## Cd₂SePo (#122)
PET-MAD-S 1.6 (machine-learned potential) results
E_form: -0.6 eV per atom

## silver tantalate (#12)
r²SCAN+D3(BJ)-ATM results
lowest zone-center optical phonon frequency (negative if imaginary): 34.21 cm-1
mean clamped-ion dielectric constant: 4.748
direction-averaged n(0): 2.179

## BaZnGa (#129)
MACE-MPA-0 (machine-learned potential) results
second-order elastic constant C44: 16.65 GPa
polycrystalline Poisson's ratio ν (Hill average): 0.202
polycrystalline P-wave velocity: 2.723 km/s
isotropic aggregate VS: 1.663 km/s
Debye temperature from elastic wave velocities: 179.1 K

## AgZn₂AlSe₄ (#121)
DFT-r2SCAN results
electron effective mass m*: 0.14 mₑ

## Sn2HfSiO6 (R3)
r²SCAN+rVV10 results
E_form: -2.5 eV per atom

## Mg₃HgS₄ (#215), +1% (110) biaxial strain
PBEsol+D4 results
lowest zone-center optical phonon frequency (negative if imaginary): 53.54 cm-1
mean clamped-ion dielectric constant: 5.150
direction-averaged n(0): 2.269

## B1 scandium monosulfide, under uniaxial strain of +3.6% in the [110] direction
DFT-r2SCAN results
volumetric mass density: 3.569 g/cm^3
⟨dNN⟩: 2.599 Å
shortest S–X distance (X in the first shell): 2.599 Å
longest center-to-vertex distance in the S coordination polyhedron: 2.628 Å
⟨ε⊥⟩: -1.038 %
observed: unstrained ScS (Fm-3m): density = 3.59 g/cm³ (pycnometry)

## Al₄Sb₃As (#166)
DFT (LDA) results
remark: without LO-TO splitting
ω_max(Γ): 282 cm-1

## SrCa₅Te₆ (#12)
PET-OMat-S (machine-learned potential) results
cell volume per atom: 34 Å³/atom

## Hg₅AuCu₂ (#139)
r²SCAN+SOC results
cell volume per atom: 19 Å³/atom

## RhPt₂Zn (#65), -3% (001) biaxial strain
DFT-HSE06 results
cell volume per atom: 14 Å³/atom

## WRu₂ (#2)
HISS results
calculated VBM–CBM gap: 0.0 eV

## CdZn₂SSe₂ (#8)
DFT-PBEsol results
cell volume per atom: 23 Å³/atom

## BiTeF (#156), under uniaxial strain of -0.8% in the [112̄0] direction
SevenNet-0+D3(BJ) (machine-learned potential) results
remark: doubtful: it relaxed to a cell whose proportions differ from the given one's by over 8%; without LO-TO splitting
ω_max(Γ): 172 cm-1

## Pt₄Ni (#87)
DFT-HSE06 results
net spin moment: 0.5 Bohr magnetons per atom

## LiLu₂NbO₆ (#146)
DFT-r2SCAN results
remark: doubtful
electron effective mass m*: 3.14 mₑ